Simulation summary

| formula | symmetry | functional | G_H [GPa] | Young's modulus E in the Hill approximation [GPa] | maximum phonon frequency at Γ (simulation cell) [cm^-1] | Poisson's ratio (Voigt–Reuss–Hill average) | longitudinal acoustic velocity (polycrystalline average) [km/s] | S-wave velocity of the polycrystalline material [km/s] |
|---|---|---|---|---|---|---|---|---|
| CsSrI2Cl | Pm | PET-OMat-S+D3(BJ) (machine-learned potential) | 5.57 | 14.92 | 243.7 | 0.339 | 2.492 | 1.230 |